[r²SCAN ΔSCF] amorphous In-Ga-Zn oxide (In:Ga:Zn = 1:4:1), Ga atom (neighbours O at 1.83, 1.85, 1.87 and 1.91 Å; nearest metal Ga at 3.19 Å; 2.42 Å from the defect) at interstitial H (charge +1; as a hydroxyl; nearest metals Ga at 2.3 Å, Zn at 2.3 Å, Ga at 2.4 Å, Ga at 2.5 Å and In at 2.8 Å) (remark: not checked against measurements; a learned potential made the glass; without the cell's charged background, about 0.2 eV higher per unit of positive charge): gallium 2p core-level binding energy minus its mean value in the film without defects = 0.53 eV
[ωB97M-V/SMD//B3LYP-D4] second intermediate in the aqueous cleavage of the Si-O bond of Si(NH2)2(OH)-OSiH3 (a cluster model of silicon oxynitride) by HO2⁻ (keeping its O-O bond), 3 further explicit waters, etchant at 1 mol/L, associative path; at this point: adduct: WBI(Si–O_leaving) = 0.57, IAO-derived charge of the silicon center = 1.80 e, IAO charge on the leaving O = -1.04 e